First-principles data

crystal	symmetry	system	functional	result	experiment
La$_{2}$PtN$_{2}$	#139	-	DFT-r2SCAN	a 3.742 angstrom; c-axis length 12.77 angstrom; mass density 9.308 g/cm³; average nearest-neighbour interatomic distance 2.209 angstrom; minimum interatomic distance 2.099 angstrom	-
VIr$_{3}$	#221	cadmium substitutional on vanadium, 1/8 substitution	DFT-r2SCAN	a 3.825 angstrom; mean distance between the dopant and its 12 nearest neighbours 2.780 angstrom; ΔV$_{atom}$/V$_{atom}$ 1.248 %	-
Hf$_{3}$NbS$_{8}$	#164	-	r2SCAN+D3(BJ)	a 3.569 angstrom; c-axis length 23.48 angstrom	-
AgTe$_{3}$I	#53	selenium substitutional on tellurium (3-fold site), 1/24 substitution	DFT-r2SCAN	a 16.39 angstrom; b-axis lattice constant 4.964 angstrom; c-axis length 8.864 angstrom; mean distance between the dopant and its 3 nearest neighbours 2.629 angstrom; ΔV$_{atom}$/V$_{atom}$ -0.750 %	-
NiCu$_{3}$Al$_{2}$	#156	zinc substitutional on aluminum (site 1 of 4), dopant: Zn, 8.33%	DFT-r2SCAN	a 2.654 angstrom; c-axis length 24.44 angstrom; mean distance between the dopant and its 12 nearest neighbours 2.609 angstrom; ΔV$_{atom}$/V$_{atom}$ -0.281 %	-
CuInS2	Pna21	-	DFT-HSE06	a 6.811 angstrom; b-axis lattice constant 7.848 angstrom; c-axis length 6.451 angstrom; mass density 4.671 g/cm³; average nearest-neighbour interatomic distance 2.374 angstrom; minimum interatomic distance 2.339 angstrom	CuInS2 (chalcopyrite, I-42d): density = 4.75 g/cm³
V7Mo	R-3m	Ta substituting for Mo, 1 in 4	DFT-r2SCAN	a 8.467 angstrom; c-axis length 10.54 angstrom; mean distance between the dopant and its 14 nearest neighbours 2.805 angstrom; ΔV$_{atom}$/V$_{atom}$ 0.698 %	-
Nb3In	Pm-3n	Re substituting for Nb, 1 in 24	DFT-r2SCAN	a 5.292 angstrom; mean distance between the dopant and its 14 nearest neighbours 3.043 angstrom; ΔV$_{atom}$/V$_{atom}$ -0.820 %	-